First-principles data

Q: What does r2SCAN give for cubic CdSr (space group Pm-3m, cubic)?
A: The unscreened free-carrier plasma energy ħω_p is 5.19 eV, the lowest plasmon excitation energy is 8.49 eV, the LSPR quality factor −ε′/ε″ (λ = 633 nm) is 0.50, the α$_{s}$ (opaque sample) is 33 %, the daylight transmittance of a 10 nm film is 40 % and the avg. Im ε$_{inter}$ for λ from 800 to 2500 nm is 20.